First-principles data

We ran r²SCAN+rVV10 with PBEsol's Born charges and ε∞ on the rutile polymorph of TiO₂ (pseudomorphic (101) film on RhO₂, single-domain P21/c phase, ideal rutile frame, at 0 K and constant strain) (remark: this method missed its lab check; undoped rutile TiO2 comes out much too soft) and found that its out-of-plane dielectric constant between fields of ±1 MV/cm is 248, its induced OOP polarization at a bias field of 1 MV/cm is 21.91 μC/cm² and its energy-storage density W at 1 MV/cm normal to the film is 9.77 J/cm³. When a (001)-oriented SrTiO₃/SrHfO₃ perovskite superlattice (1 and 1 cation planes in turn, stress-free, space group Pc, pseudocubic axes a ≤ b, single domain at 0 K and fixed strain) is calculated with DFT (LDA) (remark: the same calculation in r2SCAN+rVV10 missed its lab check; the cell is polar, so this may be a frozen ferroelectric's response; its symmetry isn't settled; omits the quantum motion that keeps real SrTiO3 non-polar), the cross-plane relative permittivity ε_r between applied fields of ±1 MV/cm is 46.9, the polarization induced by 1 MV/cm (normal to the layers, in the stiffer sense) is 4.03 μC/cm², the energy density stored at 1 MV/cm (normal to the layers, in the stiffer sense) is 2.01 J/cm³, the polarization induced by 1 MV/cm (normal to the layers, in the softer sense) is 4.09 μC/cm² and the energy density stored at 1 MV/cm (normal to the layers, in the softer sense) is 2.04 J/cm³. We ran r²SCAN+rVV10 with PBEsol's Born charges and ε∞ on Ruddlesden-Popper Sr₃Ti₂O₇ with Sr-site Pb substitution (x = 4/2 per formula unit) (lowest arrangement found, stress-free, space group C2/m, the ideal Ruddlesden-Popper cell's axes a ≤ b, single domain at 0 K and fixed strain) (remark: this method missed its lab check; functionals give different space groups) and found that its large-signal permittivity along c over ±1 MV/cm is 69.0, its field-induced polarization at 1 MV/cm along the c axis is 6.02 μC/cm² and its ESD at 1 MV/cm along c is 3.00 J/cm³. We ran DFT (LDA) on SrTiO₃ perovskite ((001) film clamped to the lattice of BaSnO3, space group Ima2, pseudocubic axes a ≤ b, single domain at 0 K and fixed strain) (remark: the same calculation in r2SCAN+rVV10 missed its lab check; the cell is polar, so this may be a frozen ferroelectric's response; omits the quantum motion that keeps real SrTiO3 non-polar) and found that its out-of-plane dielectric constant between fields of ±1 MV/cm is 34.9, its induced OOP polarization at a bias field of 1 MV/cm is 3.00 μC/cm² and its energy-storage density W at 1 MV/cm normal to the film is 1.50 J/cm³. We ran r²SCAN+rVV10 with PBEsol's Born charges and ε∞ on rutile TiO2 with 1 Zr for Ti in 8 formula units ((110) film clamped to the lattice of SnO2, space group Cm, the ideal rutile cell's axes a ≤ b, single domain at 0 K and fixed strain) (remark: this method missed its lab check; functionals give different space groups; for one orientation of the dopants; the cell is polar, so this may be a frozen ferroelectric's response; undoped rutile TiO2 comes out much too soft) and found that its out-of-plane dielectric constant between fields of ±1 MV/cm is 86.7, its induced OOP polarization at a bias field of 1 MV/cm is 7.59 μC/cm² and its energy-storage density W at 1 MV/cm normal to the film is 3.49 J/cm³. When perovskite-type SrTiO₃ in which yttrium replaces 1 of the titanium atoms and fluorine replaces 1 of the oxygen atoms in 8 formula units (stress-free P1 cell, most stable ordering found, pseudocubic frame with a ≤ b ≤ c, single-domain state at 0 K, strain held fixed) is calculated with r²SCAN+rVV10 with PBEsol's Born charges and ε∞ (remark: this method missed its lab check; seems to include a switch that may be irreversible; the cell is polar, so this may be a frozen ferroelectric's response; omits the quantum motion that keeps real SrTiO3 non-polar), the ΔD/(ε_0 ΔE) along a between E = ±1 MV/cm is 199, the electric-field-induced polarisation at 1 MV/cm along the stiffer of the ±a directions is 5.08 μC/cm², the stored energy density ∫E dP from 0 to 1 MV/cm along a, in the stiffer sense is 2.33 J/cm³, the field-induced polarization along a at 1 MV/cm (softer sense) is 30.01 μC/cm² and the a-axis stored energy density U at 1 MV/cm for the softer polarity is 11.33 J/cm³. We ran DFT (LDA) on rutile-phase TiO₂ containing 1 Al and 1 Ta in place of Ti atoms per 8 formula units (lowest in energy of the configurations sampled, (110) film fully strained on SnO₂, Cm structure, undistorted rutile axes a ≤ b, monodomain at 0 K with strain held fixed) (remark: the same calculation in r2SCAN+rVV10 missed its lab check; functionals give different space groups; for one orientation of the dopants; the cell is polar, so this may be a frozen ferroelectric's response; undoped rutile TiO2 comes out much too soft) and found that its out-of-plane dielectric constant between fields of ±1 MV/cm is 69.2, its induced OOP polarization at a bias field of 1 MV/cm is 6.03 μC/cm² and its energy-storage density W at 1 MV/cm normal to the film is 2.87 J/cm³. We ran r²SCAN+rVV10 with PBEsol's Born charges and ε∞ on rutile-structured TiO₂ with 2 aluminum substituted for titanium and 1 missing oxygen atom per 16 formula units (most stable of the arrangements considered, (101) epilayer, +1% equibiaxial strain, symmetry P1, directions of the ideal rutile lattice, one domain at 0 K, strain held constant) (remark: this method missed its lab check; the rutile cell can't hold a distortion that may lower it; for one orientation of the dopants; seems to include a switch that may be irreversible; the cell is polar, so this may be a frozen ferroelectric's response; undoped rutile TiO2 comes out much too soft) and found that its out-of-plane dielectric constant between fields of ±1 MV/cm is 202, its electric-field-induced polarisation at 1 MV/cm along the stiffer of the two film-normal directions is 12.44 μC/cm² and its out-of-plane W_st at 1 MV/cm (stiffer field polarity) is 5.08 J/cm³. We ran DFT (LDA) on a rock-salt MgO supercell with 1 of its 16 Mg atoms replaced by Be ((111) film at +1% biaxial strain, space group Cm, pseudocubic axes a ≤ b ≤ c, single domain at 0 K and fixed strain) (remark: not checked against measurements; r2SCAN+rVV10 misses the rise in permittivity seen in real (Be,Mg)O films) and found that its out-of-plane dielectric constant between fields of ±1 MV/cm is 10.0, its induced OOP polarization at a bias field of 1 MV/cm is 0.80 μC/cm² and its energy-storage density W at 1 MV/cm normal to the film is 0.40 J/cm³. When rutile-phase TiO₂ containing 1 Pb and 2 Ta in place of Ti atoms per 8 formula units (clamped single-domain crystal at 0 K, lowest-energy atomic arrangement found, optimized at zero stress, space group Cm, referred to ideal rutile axes a ≤ b) is calculated with r²SCAN+rVV10 with PBEsol's Born charges and ε∞ (remark: this method missed its lab check; the cell is polar, so this may be a frozen ferroelectric's response; undoped rutile TiO2 comes out much too soft), the large-signal permittivity along c over ±1 MV/cm is 42.0, the P(1 MV/cm) − P(0) along c in the stiffer sense is 3.55 μC/cm², the stored energy density U for a 1 MV/cm field in the less polarizable sense of the c axis is 1.76 J/cm³, the change in c-axis polarization on applying 1 MV/cm along c with the softer polarity is 3.72 μC/cm² and the electrostatic energy density stored under a field of 1 MV/cm applied in the softer sense of the c axis is 1.87 J/cm³. We ran r²SCAN+rVV10 with PBEsol's Born charges and ε∞ on rutile-structured TiO₂ with 1 lead substituted for titanium and 1 missing oxygen atom per 12 formula units (lowest arrangement found, stress-free, space group Pm, the ideal rutile cell's axes a ≤ b, single domain at 0 K and fixed strain) (remark: this method missed its lab check; the rutile cell is partly reconstructed; the rutile cell can't hold a distortion that may lower it; the cell is polar, so this may be a frozen ferroelectric's response; undoped rutile TiO2 comes out much too soft) and found that its large-signal permittivity along c over ±1 MV/cm is 185, its P(1 MV/cm) − P(0) along c in the stiffer sense is 12.99 μC/cm², its stored energy density U for a 1 MV/cm field in the less polarizable sense of the c axis is 6.35 J/cm³, its change in c-axis polarization on applying 1 MV/cm along c with the softer polarity is 19.53 μC/cm² and its electrostatic energy density stored under a field of 1 MV/cm applied in the softer sense of the c axis is 9.40 J/cm³. When a perovskite (SrHfO₃)_8 cell with 1 O missing and Sc occupying 2 of the Hf positions (most stable configuration found, fully relaxed, Pm symmetry, pseudocubic a ≤ b ≤ c, clamped single-domain values at 0 K) is calculated with r²SCAN+rVV10 with PBEsol's Born charges and ε∞ (remark: not checked against measurements), the ΔD/(ε_0 ΔE) along a between E = ±1 MV/cm is 26.6, the polarization change ΔP along a under an applied field of 1 MV/cm is 2.26 μC/cm² and the ESD at 1 MV/cm along a is 1.13 J/cm³. We ran DFT-PBEsol on rutile TiO2 ((110) film at -0.5% biaxial strain, space group Imma, the ideal rutile cell's axes a ≤ b, single domain at 0 K and fixed strain) (remark: the same calculation in r2SCAN+rVV10 missed its lab check; its symmetry isn't settled; undoped rutile TiO2 comes out much too soft) and found that its out-of-plane dielectric constant between fields of ±1 MV/cm is 254, its induced OOP polarization at a bias field of 1 MV/cm is 22.37 μC/cm² and its energy-storage density W at 1 MV/cm normal to the film is 8.59 J/cm³. When Al-doped, O-deficient anatase TiO₂ (2 Al_Ti + 1 V_O in 24 f.u.) (lowest-energy configuration found, relaxed to zero stress, space group P2/m, parent anatase axes with a ≤ b, single domain at 0 K and constant strain) is calculated with DFT-PBEsol (remark: the same calculation in r2SCAN+rVV10 missed its lab check), the b-axis relative permittivity between −1 and +1 MV/cm is 57.7, the change in polarization along b on applying 1 MV/cm is 5.02 μC/cm² and the energy-storage density W at E = 1 MV/cm (E ∥ b) is 2.50 J/cm³. We ran r²SCAN+rVV10 with PBEsol's Born charges and ε∞ on perovskite-type BaTiO₃ in which calcium replaces 2 of the barium atoms in 8 formula units (1 SQS cell, unstressed, sp. gr. P4mm, a_pc ≤ b_pc ≤ c_pc, monodomain, 0 K, const. strain) (remark: this method missed its lab check; the perovskite cell's tilts and polarity may come from its cation order; the cell is polar, so this may be a frozen ferroelectric's response) and found that its b-axis relative permittivity between −1 and +1 MV/cm is 192, its change in polarization along b on applying 1 MV/cm is 16.93 μC/cm² and its energy-storage density W at E = 1 MV/cm (E ∥ b) is 5.34 J/cm³. We ran DFT-PBEsol on perovskite CaTiO3 with 5 Sn for Ti in 8 formula units (one quasi-random cell, stress-free, space group P1, pseudocubic axes a ≤ b ≤ c, single domain at 0 K and fixed strain) (remark: not checked against measurements; r2SCAN+rVV10 overestimates undoped CaTiO3's permittivity) and found that its ΔD/(ε_0 ΔE) along a between E = ±1 MV/cm is 37.0, its electric-field-induced polarisation at 1 MV/cm along the stiffer of the ±a directions is 2.89 μC/cm², its stored energy density ∫E dP from 0 to 1 MV/cm along a, in the stiffer sense is 1.42 J/cm³, its field-induced polarization along a at 1 MV/cm (softer sense) is 3.47 μC/cm² and its a-axis stored energy density U at 1 MV/cm for the softer polarity is 1.82 J/cm³. When anatase TiO2 with 1 Be for Ti and 2 Sb for Ti in 8 formula units (lowest arrangement found, stress-free, space group P1, the ideal anatase cell's axes a ≤ b, single domain at 0 K and fixed strain) is calculated with DFT (LDA) (remark: the same calculation in r2SCAN+rVV10 missed its lab check), the b-axis relative permittivity between −1 and +1 MV/cm is 33.9, the change in b-axis polarization from 0 to 1 MV/cm, for the stiffer sign of the field is 2.84 μC/cm², the stored energy density at 1 MV/cm along the b axis for the stiffer field polarity is 1.39 J/cm³, the field-induced polarization at 1 MV/cm along b in the softer sense is 2.99 μC/cm² and the dielectric energy density at 1 MV/cm applied in the more easily polarised sense of the b axis is 1.48 J/cm³. We ran DFT-PBEsol on perovskite-type SrTiO₃ in which lanthanum replaces 1 of the strontium atoms and aluminum replaces 1 of the titanium atoms in 4 formula units (lowest-energy configuration sampled, (001) thin film at -1% biaxial epitaxial strain, space group P2, a ≤ b in pseudocubic notation, monodomain at 0 K and constant strain) (remark: the same calculation in r2SCAN+rVV10 missed its lab check; for one orientation of the dopants; omits the quantum motion that keeps real SrTiO3 non-polar) and found that its out-of-plane dielectric constant between fields of ±1 MV/cm is 71.4, its electric-field-induced polarisation at 1 MV/cm along the stiffer of the two film-normal directions is 6.18 μC/cm² and its out-of-plane W_st at 1 MV/cm (stiffer field polarity) is 3.02 J/cm³. We ran DFT-PBEsol on the 8-formula-unit anatase TiO₂ cell containing 1 Y_Ti and 1 Cl_O (lowest-energy configuration found, relaxed to zero stress, space group P1, parent anatase axes with a ≤ b, single domain at 0 K and constant strain) (remark: the same calculation in r2SCAN+rVV10 missed its lab check; functionals give different space groups; seems to include a switch that may be irreversible; the cell is polar, so this may be a frozen ferroelectric's response) and found that its b-axis relative permittivity between −1 and +1 MV/cm is 96.9, its change in b-axis polarization from 0 to 1 MV/cm, for the stiffer sign of the field is 5.00 μC/cm², its stored energy density at 1 MV/cm along the b axis for the stiffer field polarity is 2.13 J/cm³, its field-induced polarization at 1 MV/cm along b in the softer sense is 11.99 μC/cm² and its dielectric energy density at 1 MV/cm applied in the more easily polarised sense of the b axis is 2.12 J/cm³. We ran DFT-PBEsol on perovskite SrTiO3 with 1 Sc for Ti and 1 F for O in 4 formula units (lowest arrangement found, stress-free, space group P1, pseudocubic axes a ≤ b ≤ c, single domain at 0 K and fixed strain) (remark: the same calculation in r2SCAN+rVV10 missed its lab check; functionals disagree on how polar it is; the cell is polar, so this may be a frozen ferroelectric's response; omits the quantum motion that keeps real SrTiO3 non-polar) and found that its ΔD/(ε_0 ΔE) along a between E = ±1 MV/cm is 109, its electric-field-induced polarisation at 1 MV/cm along the stiffer of the ±a directions is 9.44 μC/cm², its stored energy density ∫E dP from 0 to 1 MV/cm along a, in the stiffer sense is 4.08 J/cm³, its field-induced polarization along a at 1 MV/cm (softer sense) is 9.75 μC/cm² and its a-axis stored energy density U at 1 MV/cm for the softer polarity is 4.23 J/cm³. We ran DFT-PBEsol on PbTiO₃ perovskite (unstressed P4mm cell, pseudocubic setting a ≤ b ≤ c, monodomain, constant strain, 0 K) (remark: the same calculation in r2SCAN+rVV10 missed its lab check; functionals give different forms of the perovskite cell; the cell is polar, so this may be a frozen ferroelectric's response) and found that its b-axis relative permittivity between −1 and +1 MV/cm is 81.0, its change in polarization along b on applying 1 MV/cm is 7.08 μC/cm² and its energy-storage density W at E = 1 MV/cm (E ∥ b) is 3.52 J/cm³. When perovskite CaTiO3 ((111) film at -2% biaxial strain, space group P21/c, pseudocubic axes a ≤ b ≤ c, single domain at 0 K and fixed strain) is calculated with DFT (LDA) (remark: the same calculation in r2SCAN+rVV10 missed its lab check; r2SCAN+rVV10 overestimates undoped CaTiO3's permittivity), the out-of-plane dielectric constant between fields of ±1 MV/cm is 121, the induced OOP polarization at a bias field of 1 MV/cm is 10.61 μC/cm² and the energy-storage density W at 1 MV/cm normal to the film is 5.12 J/cm³. We ran DFT-PBEsol on a rocksalt-structured SrO/BaO superlattice with (111) interfaces (alternating 2 and 1 cation layers, zero-stress cell, space group P3̄m1, pseudocubic axes a ≤ b ≤ c, single domain, 0 K, constant strain) (remark: not checked against measurements) and found that its cross-plane relative permittivity ε_r between applied fields of ±1 MV/cm is 28.6, its induced polarization P_ind (1 MV/cm, E ⊥ layers) is 2.44 μC/cm² and its stored energy density at an out-of-plane field of 1 MV/cm is 1.24 J/cm³. We ran DFT (LDA) on perovskite-type SrTiO₃ in which zirconium replaces 1 of the titanium atoms in 4 formula units (stress-free, space group P1, pseudocubic axes a ≤ b ≤ c, single domain at 0 K and fixed strain) (remark: the same calculation in r2SCAN+rVV10 missed its lab check; seems to include a switch that may be irreversible; the cell is polar, so this may be a frozen ferroelectric's response; omits the quantum motion that keeps real SrTiO3 non-polar) and found that its b-axis relative permittivity between −1 and +1 MV/cm is 159, its change in b-axis polarization from 0 to 1 MV/cm, for the stiffer sign of the field is 8.75 μC/cm², its stored energy density at 1 MV/cm along the b axis for the stiffer field polarity is 3.71 J/cm³, its field-induced polarization at 1 MV/cm along b in the softer sense is 19.31 μC/cm² and its dielectric energy density at 1 MV/cm applied in the more easily polarised sense of the b axis is 6.30 J/cm³.